Computed values

## BaMg2MnTe4 (Cmcm)
r2SCAN+rVV10 results
unsigned on-site spin magnetic moment (Mn, w/ SOC): 4.19 μB

## Ta3NbRu2 (Cmmm)
DFT-r2SCAN results
ρλ along the worst axis: 23.7 ×10⁻¹⁶ Ω m²

## RbCd2ScBr8 (C2/m)
r2SCAN+rVV10 shifted to the HSE06 gap results
refractive index n along [010] at λ = 589 nm: 1.91
refractive index at 589 nm for light polarized almost perpendicular to the bc plane: 1.92
refractive index n for 589 nm light polarised at 5° to the c axis: 1.96

## SrEuH2I2 (P4mm)
r2SCAN+rVV10 results
electron band mass: 0.42 m₀

## EuAg$_{4}$In$_{8}$ (I4/mmm)
DFT-r2SCAN results
bare intraband plasma frequency ħω_p: 4.69 eV
energy of the lowest-lying plasmon: 11.02 eV
LSPR quality factor −ε′/ε″ (λ = 633 nm): 0.92
percentage of solar radiation absorbed by an opaque slab: 23 %
visible light transmittance of a 10 nm film: 16 %
width of the photon-energy range with hyperbolic dispersion: 0.00 eV

## V2MnIr (F-43m)
DFT-r2SCAN results
net spin moment: 0.50 Bohr magnetons per atom

## RbCuGa2Br8 (P-3)
r2SCAN+rVV10 results
electron DOS mass m$_{de}$: 0.37 m₀
effective DOS N$_{c}$ (T = 300 K): 5.7e+18 cm^-3
energy separation to the next conduction band: 0.74 eV
m$_{h}$*: 13 m₀
valence band DOS mass: 19 m₀
VB effective density of states at room temperature: 2.1e+21 cm^-3

## YScNi$_{2}$Zn (Imm2)
DFT-r2SCAN results
optical absorption per unit volume of a small spherical particle in water between 400 and 700 nm: 16 μm²/μm³
optical absorption per unit volume of a small spherical particle in water between 700 and 1350 nm: 5.7 μm²/μm³

## CaBi$_{2}$Cu$_{2}$O$_{4}$Te$_{2}$ (I4/mmm)
DFT-HSE06 results
calculated fundamental gap including spin–orbit effects: 0.00 eV

## Au$_{3}$Ga$_{2}$Te$_{4}$ (C2/c)
r2SCAN+rVV10 results
DOS(E$_{F}$): 0.14 per eV per atom

## V4O7F5 (C2)
r2SCAN+U results
μ$_{0M}$: 0.061 T
spin polarisation P(E$_{F}$): 100 %

## Cs$_{2}$C$_{2}$ (P$\bar{6}$2m)
DFT-r2SCAN results
V/N: 31.9 Å³ per atom